Simulation summary

| Compound | Space group | Method | Remark | Result | observed |
|---|---|---|---|---|---|
| Ca4OS3 | Pmn21 | r2SCAN | - | density ρ 2.25 g/cc; decomposition energy ΔEd (compound minus competing phases) 210 meV/atom; cohesive energy 4.94 eV per atom | - |
| film of cubic CdS (110) on tetragonal CuGaSe2 (101) | - | r2SCAN+rVV10 with HSE06 band edges | - | valence-band offset (film minus the substrate) -0.816 eV; conduction-band offset (film minus the substrate) -0.0697 eV | the interface of CdS with CuGaSe2: valence band offset 0.9 eV (in size, core-level XPS) |
| cubic NdMg2 (100) deposited on orthorhombic OsP2 (101) | - | r2SCAN+rVV10 | - | minimum atom–atom distance between film and substrate 2.61 Å; potential step due to the interface dipole -1.37 eV | - |
| film of rhombohedral Ca2PI (10-14) on cubic BaSnO3 (110) | - | r2SCAN+rVV10 with HSE06 band edges | - | valence-band offset (film minus the substrate) 2.52 eV; conduction-band offset (film minus the substrate) 2.26 eV | - |
| C2/c GdNbO4(010) on I4/mmm CaO2(001) | - | r2SCAN+rVV10 | - | work of separation W_sep 0.706 J/m²; minimum atom–atom distance between film and substrate 2.33 Å; potential step due to the interface dipole 0.00450 eV | - |
| tetragonal PbBrF (001) deposited on rhombohedral InSe (0001) | - | r2SCAN+rVV10 | - | work of separation W_sep 0.184 J/m²; minimum atom–atom distance between film and substrate 3.60 Å; potential step due to the interface dipole 0.00142 eV | - |
| SiO2/HfO2 (amorphous, dipole layer: Sr oxide) | - | r2SCAN | a learned potential made the glass | ΔVth -1.19 V; thickness increase 2.49 Å; E_form per cation w.r.t. crystalline oxide -1.09 eV | - |
| film of orthorhombic Pb2OClF (001) on hexagonal BeO (10-10) | - | r2SCAN+rVV10 with HSE06 band edges | - | valence-band offset (film minus the substrate) 1.02 eV; conduction-band offset (film minus the substrate) -5.24 eV | - |
| tetragonal ZrSiS (001) deposited on orthorhombic BaGeO3 (001) | - | r2SCAN+rVV10 | this method failed a lab check: work of separation | work of separation W_sep 0.474 J/m² | - |
| F-43m GaSb(110) on Pnma La2TiO5(001) | - | r2SCAN+rVV10 with HSE06 band edges | - | valence-band offset (film minus the substrate) 2.92 eV; conduction-band offset (film minus the substrate) -1.56 eV | - |
| interface between CuAu (101) and TiO2-ended SrTiO3 (001) (cubic perovskite type) | - | r2SCAN+rVV10 | this method failed a lab check: a work of adhesion's change between two substrates | work of separation W_sep 1.10 J/m²; min(W_sep, 2γ_metal) 1.10 J/m²; Young's contact angle 103 degrees | - |
| CH/ZrS2 heterobilayer | - | HSE06 with r2SCAN's spin-orbit shift | unreliable, as it has next to no gap | calculated energy gap of the bottom layer 1.98 eV; calculated energy gap of the top layer 4.32 eV | - |
| cubic Cs2TeCl6 (110) deposited on tetragonal CuInSe2 (110) | - | r2SCAN+rVV10 | - | work of separation W_sep 0.288 J/m²; minimum atom–atom distance between film and substrate 2.43 Å; potential step due to the interface dipole -0.951 eV | - |
| trigonal Te (10-10) deposited on tetragonal ZnGeAs2 (100) | - | r2SCAN+rVV10 | - | work of separation W_sep 0.625 J/m²; minimum atom–atom distance between film and substrate 2.58 Å; potential step due to the interface dipole -0.0264 eV | - |
| Ir(001) on La2O3(0001) (A-type sesquioxide structure) | - | r2SCAN+rVV10 | this method failed a lab check: a work of adhesion's change between two substrates | work of separation W_sep 1.65 J/m²; min(W_sep, 2γ_metal) 1.65 J/m²; Young's contact angle 122 degrees | - |
| PtSe2/BiOI heterobilayer | - | r2SCAN+rVV10 | - | binding energy per unit area 12.6 meV Å⁻²; interlayer distance 3.61 Å; interface dipole barrier 0.0478 eV | - |
| hexagonal Zr (10-10) deposited on HfO2 (010) (Pbca), coincidence cell 2 | - | r2SCAN+rVV10 | this method failed a lab check: work of separation | work of separation W_sep 2.93 J/m² | - |
| Ge3Te2Se | P-3m1, No. 164 | HSE06 | - | min[E_CB2(k) − E_CB1(k)] for k near the CBM (HSE06, up to 5 eV) 0.16 eV | - |
| Mo/ZnTe (001) | - | r2SCAN | - | interfacial energy 1.57 J/m² | - |
| rhombohedral MoS2 (0001) deposited on tetragonal Ga2AsP (112) [zincblende (110)] | - | r2SCAN+rVV10 | - | work of separation W_sep 0.264 J/m²; minimum atom–atom distance between film and substrate 3.44 Å; potential step due to the interface dipole 0.113 eV | - |
| interface between Sb (0001) and TaN-ended Ta2N (−12−11) (ε-Fe2N type) | - | r2SCAN+rVV10 | - | work of separation W_sep 1.50 J/m²; interfacial distance 2.29 Å | - |
| film of cubic ScPtSb (110) on orthorhombic InS (100) | - | r2SCAN+rVV10 with HSE06 band edges | - | valence-band offset (film minus the substrate) 2.13 eV; conduction-band offset (film minus the substrate) 1.02 eV | - |
| cubic DyH2 (111) deposited on cubic Au (110), coincidence cell 3 | - | r2SCAN+rVV10 | - | work of separation W_sep 2.31 J/m²; minimum atom–atom distance between film and substrate 1.96 Å; contact potential difference Φ(film) − Φ(substrate) -2.16 eV | - |
| cubic ScSb (100) deposited on rhombohedral CuFeO2 (01-12) | - | r2SCAN+rVV10 | - | minimum atom–atom distance between film and substrate 2.04 Å; potential step due to the interface dipole -0.494 eV | - |